Computed values

Calculations on a neutral interstitial N atom (N_{i}) in tetragonal Rh2Pt9Au (space group P4/mmm) (supercell size: 24 atoms) with r²SCAN-L yield an electronic density of states near the Fermi level (within about 0.4 eV) of 1.291 states/eV per atom. With MGGAC, we obtain for Sn substituting for Ga (site 2 of 2) in Sr5Ga2Bi (space group I4/mcm) (25% Sn) an electronic density of states near the Fermi level (within about 0.4 eV) of 0.648 states/eV per atom. With r2SCAN, we obtain for orthorhombic Ta4Re2MoIr (space group Pmmm) a mean nearest-neighbour (NN) distance of rhenium for a coordination number of 8 of 2.766 Å. Calculations on the (11-20) face of trigonal Mg2PbS3 (space group P-3m1) (5.7 Å thick layer) with PBEsol yield a specific surface energy of 0.84 J/m^2. Calculations on the (10-11) face of trigonal barium metatantalate (space group P-31m) (10.7 Å thick layer) with HSE06 yield a VBM depth below vacuum of 8.02 eV. With r2SCAN, we obtain for trigonal yttrium(III) fluoride (space group P-3c1) an a-axis lattice constant of 6.765 Å and a unit-cell parameter c of 6.951 Å. With r2SCAN, we obtain for the (100) face of orthorhombic Sn2SbSe4 (space group Fdd2) (6.9 Å thick layer) a vacuum work function of 5.39 eV. With N12, we obtain for As incorporated on the S sublattice (AsS) (site 1 of 4) in trigonal HgZn5S4Se2 (space group P3m1) (1-in-16 replacement) (remark: doubtful: the moment doesn't fit the electron count, so bands are partly filled on this k-mesh) a calculated widest band gap in the vicinity of the Fermi level of 1.003 eV and a calculated ε(lowest unoccupied) − ε(highest occupied) of 0.000 eV. Calculations on KSr2BiO5 (space group Immm) with HSE06 yield a calculated energy band gap of 2.96 eV. Calculations on a neutral missing B atom (VB) in orthorhombic MgB2C2 (space group Pnnm) (60-atom simulation cell, with respect to the elemental phases) with SevenNet-l3i5 (machine-learned potential) yield an E_f of 4.05 eV. With SCAN+rVV10, we obtain for Mn substituting for Ta in TaSi2 (space group P3212) (1 in 9) (remark: doubtful: it includes the strain energy of another functional's geometry) a substitution energy E_sub of 1.45 eV. With optB88-vdW, we obtain for Ir substituting for W in WO3 (space group P-421m) (1 in 8) (remark: doubtful: it includes the strain energy of another functional's geometry) a substitution energy E_sub of 7.61 eV. With r2SCAN, we obtain for Ge incorporated on the Ga sublattice (GeGa) (site 2 of 3) in monoclinic In3Ga3PAs5 (space group Cm) (with 16.7% germanium) an a-axis lattice constant of 15.34 Å, a lattice parameter b of 4.187 Å, a unit-cell parameter c of 9.829 Å and a relative change in volume per atom of 0.929 %. With HSEsol, we obtain for a neutral N self-interstitial (N_{i}) in hexagonal Ba3RuN3 (space group P63/m) (supercell size: 28 atoms) an electronic density of states near the Fermi level (within about 0.4 eV) of 0.538 states/eV per atom. Calculations on neutral antisite Ag on the Al sublattice (AgAl) (next to 2 Ag and 10 Al) in monoclinic Ag5Al7 (space group P2/m) (supercell size: 24 atoms) with r2SCAN yield an electronic density of states near the Fermi level (within about 0.4 eV) of 0.311 states/eV per atom. Calculations on a sheet of Hf2TaSe6 (space group C2/m) (1 layer) with r²SCAN+D3(BJ) (remark: doubtful) yield a vacuum work function of 4.99 eV. With r²SCAN+SOC, we obtain for a neutral Au-on-Si antisite in RbAu3Si (space group R3) (35-atom cell) a calculated ε(lowest unoccupied) − ε(highest occupied) of 0.000 eV. With r²SCAN+rVV10, we obtain for Ga incorporated on the Bi sublattice (GaBi) (site 2 of 2) in monoclinic SrBi2O4 (space group C2/m) (1-in-8 replacement) a calculated widest band gap in the vicinity of the Fermi level of 3.135 eV and a calculated ε(lowest unoccupied) − ε(highest occupied) of 3.135 eV. Calculations on an atomically thin sheet of tetragonal Nb3Se2 (space group I4/mmm) (2-layer stack) with r2SCAN yield a vacuum work function of 4.00 eV. Calculations on an atomically thin sheet of monoclinic TiMoSe4 (space group Cm) (2-layer stack) with r²SCAN+D3(BJ)-ATM yield an energy of cleavage of 0.35 J/m^2. Calculations on HfGa2-type TiAl2 with r2SCAN yield an electronic density of states near the Fermi level (within about 0.4 eV) of 0.418 states/eV per atom. Calculations on the (110) face of tetragonal VRh4Pt4 (space group I4/mmm) (5.8 Å thick layer) with r2SCAN yield a vacuum work function of 5.15 eV. Calculations on Cd incorporated on the Al sublattice (CdAl) (site 1 of 2) in monoclinic Sc4Al3N7 (space group C2/m) (1-in-9 replacement) with SG4 yield a substitution energy E_sub of 5.11 eV. With PBEsol, we obtain for Hf incorporated on the Ti sublattice (HfTi) (site 1 of 2) in trigonal Ti2Si2MoC5 (space group P3m1) (1-in-8 replacement) a substitution energy E_sub of 0.04 eV. With HSE06, we obtain for Zr incorporated on the Pb sublattice (ZrPb) in orthorhombic plumbic oxide (space group Pnma) (1-in-8 replacement) (remark: doubtful: the average over energy may be far from the value at the Fermi level itself, and can even change the other way) an electronic density of states near the Fermi level (within about 0.4 eV) of 0.020 states/eV per atom. With r²SCAN+D3(BJ), we obtain for a neutral missing Se atom (VSe) (next to 3 Al) in monoclinic AlAsSe3 (space group C2/m) (30-atom simulation cell, with respect to the elemental phases) an E_f of 2.08 eV. Calculations on Sb incorporated on the Ca sublattice (SbCa) in cubic Ca6TaO8 (space group Fm-3m) (with 8.33% antimony) with r2SCAN (remark: doubtful: a label or description may not fit the structure that was computed) yield a mean dopant–neighbour distance over the 6 closest atoms of 2.757 Å. Calculations on monoclinic ordered HfSe0.25S0.75Te (space group Cm) with rev-vdW-DF2 yield an excess enthalpy over a mechanical mixture of P2/m HfSTe and P2/m HfSeTe of 1.259 meV atom⁻¹. Calculations on Pb substituting for Si (4-fold site) in La2Pt4AlSi3 (space group C222) (1 in 9) with MACE-MPA-0 (machine-learned potential) yield a substitution energy E_sub of 1.49 eV. With PET-MAD-S 1.6+D3(BJ) (machine-learned potential), we obtain for Cl incorporated on the Se sublattice (ClSe) (site 2 of 4) in trigonal HfSnS2Se2 (space group P3m1) (1-in-16 replacement) a substitution energy E_sub of -1.05 eV. Calculations on orthorhombic ordered Cd0.2Zn0.8Se0.2Te0.8 (space group Imm2) with PBEsol yield a mean atomic volume of 27.9 Å³/atom. Calculations on the (110) face of tetragonal Ta8Co (space group I4/mmm) (13.5 Å thick layer) with PBEsol yield a specific surface energy of 2.73 J/m^2.